DFT results

Si on C's site near the interface of nitrided SiO2 on the polar faces of 4H-SiC, 0.4 Å into the 4H-SiC from interface 2, the C face, (000-1), of 4H-SiC against nitrided SiO2, at a site bonded to 1 O + 3 Si
functional: HSE
remark: one site in one model; one charge is only metastable; a charge may be bound only by the small cell; this method missed its lab check
fixed-geometry -1 → 0 level above the valence-band edge of 4H-SiC: 3.19 eV
reorganisation energy released in charge state 0 after vertical charge transition from -1: 0.46 eV
mass-weighted structural difference between the equilibrium geometries in charge states 0 and -1: 1.1 amu^½ Å

Si vacancy near the Al2O3/4H-SiC(0001) interface, within the 4H-SiC layer, 4.0 Å from its C-polar (000-1) face adjoining Al2O3 at interface 2, site bonded to 4 C
functional: HSE
remark: one site in one model; a metastable level; the defect moves or rebonds away from this site; includes a wider rearrangement of the stack; involves a charge that breaks a bond of the interface's own; this method missed its lab check; includes rebonding
fixed-geometry +1 → 0 level above the valence-band edge of 4H-SiC: 2.35 eV
reorganisation energy released in charge state 0 after vertical charge transition from +1: 0.81 eV
fixed-geometry 0 → +1 level above the valence-band edge of 4H-SiC: 0.76 eV
reorganisation energy released in charge state +1 after vertical charge transition from 0: 0.78 eV
mass-weighted structural difference between the equilibrium geometries in charge states +1 and 0: 19.8 amu^½ Å